| Formula | Case | Method | Remark | (+/-) defect level below the bottom of the conduction band [eV] |
|---|---|---|---|---|
| F_O in a-InGaZnO$_4$ (cooling rate 270 K/ps) | at an O site originally bonded to Ga at 1.89 Å, Zn at 2.04 Å, Zn at 2.04 Å, Zn at 2.10 Å | HSE06 hybrid DFT | a learned potential made the glass; not checked against measurements; one site in one model; may include the glass's own relaxation; includes a lasting rearrangement of the glass | -0.67 |